## CsSnSb (P63mc), (11-20) surface, 9.0 Å film
HSE12s results
valence band maximum below the vacuum level: 3.54 eV